formula & system & theory & result \\
\hline
the transition state of the gas-phase insertion GeH4 + SiF2 → GeH3SiHF2 & singlet path & ωB97X-D3(BJ) & Ge-H distance (breaking bond) 1.84 angstrom; Ge-H Mayer bond order (breaking bond) 0.37; r_Ge–Si (forming bond) 2.44 angstrom; Mayer bond order of the incipient Ge···Si bond 0.80; r_Si–H (forming bond) 1.74 angstrom; Mayer bond order of the incipient Si···H bond 0.55 \\
transition state in the aqueous oxidation of the Ge-H bond of GeH2(GeH3)-H (a cluster model of germanium) by H2O2 with HCl & 3 further explicit waters, etchant at 1 mol/L, its parts already together, one-step oxidation; at this point: Ge-O forms, H-O forms, Ge-H breaks and O-O breaks & B3LYP-D4/C-PCM & Ge-H bond distance (bond to the leaving group) 1.621 angstrom; magnitude of the unstable-mode frequency 807 1/cm; length of the partially formed Ge-O bond 3.034 angstrom; entering group–reaction centre–leaving group angle 8 degrees \\